Simulation summary

With r²SCAN, we obtain for V2Te2O9 in Fdd2 (remark: signs depend on the cell's orientation) a piezoelectric polarisation per unit strain, e15 of -0.28 C m⁻², a piezoelectric polarisation per unit strain, e24 of 0.33 C m⁻², a piezoelectric polarisation per unit strain, e31 of -0.41 C m⁻², a piezoelectric polarisation per unit strain, e32 of -0.49 C m⁻² and a piezoelectric polarisation per unit strain, e33 of -1.79 C m⁻².
Calculations on AgCd2InS4 in Cm, No. 8 with r2SCAN+rVV10 and r2SCAN (remark: signs depend on the cell's orientation) yield a piezoelectric polarisation per unit strain, e31 of 0.35 C m⁻², a piezoelectric polarisation per unit strain, e32 of -0.05 C m⁻², a piezoelectric polarisation per unit strain, e33 of -0.21 C m⁻² and a piezoelectric polarisation per unit strain, e35 of 0.05 C m⁻².
Calculations on FeSnSbO6 in P42nm, No. 102 with r2SCAN+U and HSE06 (remark: signs depend on the cell's orientation) yield a piezoelectric polarisation per unit strain, e15 of -0.03 C m⁻², a piezoelectric polarisation per unit strain, e31 of 0.00 C m⁻² and a piezoelectric polarisation per unit strain, e33 of 0.02 C m⁻².
Calculations on silver arsenate in R3c, No. 161 with r²SCAN (remark: signs depend on the cell's orientation) yield a piezoelectric polarisation per unit strain, e15 of -0.07 C m⁻², a piezoelectric polarisation per unit strain, e22 of -0.27 C m⁻², a piezoelectric polarisation per unit strain, e31 of -0.02 C m⁻² and a piezoelectric polarisation per unit strain, e33 of 0.15 C m⁻².